DFT (PBEsol) run on α-cristobalite SiO2(101) with 4.9 single silanols per nm², band of the bend of OH bonded to Hf and Si (one mode per cell) at the reacting site after the step Hf-O-H* + GaMe3 → Hf-O-GaMe2* + CH4 (earlier: HfCl4 binds at O-H and loses Cl as HCl, then H2O replaces the grafted group's Cl with OH, releasing HCl (three times)), 1.6 nm² cell (remark: such values missed their lab check in r2SCAN+rVV10; the product may have lower forms) finished: harmonic frequency = 928 cm^-1
G0W0@r2SCAN + r2SCAN relaxation energies run on Si2CN4 (silicon carbodiimide nitride) [Aea2], Li-on-C substitution (Li_{C}) (remark: an unsure finite-size correction; the host's gap may be too narrow; not converged with the cell's size; not checked against measurements) finished: triple donor level (3+/2+) above E_v = 1.65 eV